First-principles data

HfCo3B in Pm-3m by RPA@PBEsol (remark: doubtful: it includes the strain energy of another functional's geometry) -> formation energy -0.3 eV/atom
ScRhZn4 in F-43m by DFT-LDA (remark: doubtful: it includes the strain energy of another functional's geometry) -> formation energy -0.5 eV/atom
SnSrSe2 in R-3m, #166 by DFT (PBEsol) -> formation energy -1.2 eV/atom
Ti2BaO5 in C2, #5 by r2SCAN meta-GGA -> formation energy -3.4 eV/atom
Al2Ga3PAs4 in R3m, #160 by HSE06 hybrid DFT -> formation energy -0.5 eV/atom
Al5Sb3Se3 in Pmm2, #25 by r2SCAN meta-GGA -> formation energy -0.6 eV/atom
AlInPAs in R3m, #160 by AM05 (remark: doubtful: it includes the strain energy of another functional's geometry) -> formation energy -0.3 eV/atom
Sc2GaP in Cmcm by DFT-LDA (remark: doubtful: it includes the strain energy of another functional's geometry) -> formation energy -1.1 eV/atom
YAu2AgGa2 in P-3m1 by r2SCAN meta-GGA -> formation energy -0.5 eV/atom
InHf2N in P63/mmc, #194 by mBEEF (remark: doubtful: it includes the strain energy of another functional's geometry) -> formation energy -1.1 eV/atom
LaSeBr in P4/nmm by vdW-DF3-opt2 -> formation energy -2.1 eV/atom
OsIr7 in Fm-3m by DFT (PBEsol) -> formation energy 0.0 eV/atom
Ti2CaSe5 in C2, #5 by DFT (PBEsol) -> formation energy -1.1 eV/atom
AlZn2LiO4 in I-42m, #121 by DFT (PBEsol) -> formation energy -2.1 eV/atom
BiHgMgLi in F-43m, #216 by DFT-LDA -> formation energy -0.4 eV/atom
CoZrGe in P4/nmm, #129 by BEEF-vdW -> formation energy -0.6 eV/atom
Nb2SrBa2O8 in R-3m, #166 by DFT (PBEsol) -> formation energy -2.9 eV/atom
Mg4RhAg in P4/mmm by r2SCAN meta-GGA -> formation energy -0.3 eV/atom
GaIn4PAs4 in Imm2, #44 by optPBE-vdW -> formation energy -0.2 eV/atom
Zn2Pt2CuLa in Cccm, #66 by r2SCAN meta-GGA -> formation energy -0.7 eV/atom
In3Zn3As2PTe3 in Cm, #8 by r2SCAN meta-GGA -> formation energy -0.5 eV/atom
GaCdPSe in R3m, #160 by DFT (PBEsol) -> formation energy -0.4 eV/atom
InKRb2Br4 in P2/m, #10 by DFT (PBEsol) -> formation energy -1.6 eV/atom
SnY2La in P4/mmm, #123 by PET-MAD-S 1.6 (machine-learned potential) -> formation energy -0.4 eV/atom
Ga4Al2Sb5As in C222 by PET-MAD-S 1.6 (machine-learned potential) -> formation energy 0.1 eV/atom
HfScIn in P4/nmm by rMS-RPBEl -> formation energy -0.3 eV/atom
Cd2Cu2MgSr in P-3m1, #164 by HSE06 hybrid DFT -> formation energy -0.1 eV/atom
Sc2SbTe in P4/mmm by HSE06 hybrid DFT (remark: doubtful: it includes the strain energy of another functional's geometry) -> formation energy -1.2 eV/atom
SnGe3Si2N8 in R-3m, #166 by RPA@r2SCAN -> formation energy -0.2 eV/atom
CuAuSi in F-43m, #216 by DFT (PBEsol) -> formation energy 0.0 eV/atom
ZnBeSi2As4 in I-4, #82 by optB88-vdW -> formation energy -0.2 eV/atom
GeCl4 in I-42m, #121 by SCAN+rVV10 -> formation energy -1.1 eV/atom